HSE06 hybrid DFT run on CoCO3 (cobalt(II) carbonate) [R-3c] finished: sizes of the largest moments within atomic spheres (Co) = 2.66 μB
HSE06 hybrid DFT run on K2InVBr6 [P-1] finished: sizes of the largest moments within atomic spheres (V) = 1.88 μB
HSE06 hybrid DFT run on Cr2TiO5 [C2/c] finished: sizes of the largest moments within atomic spheres (Cr) = 2.39 μB
HSE06 hybrid DFT run on Ag5(BF4)2F4 [P-1] finished: sizes of the largest moments within atomic spheres (Ag) = 0.57 μB